## Al2BN3 in P3m1, pressurized to 6 GPa
mBJ results
electron effective mass: 0.41 electron masses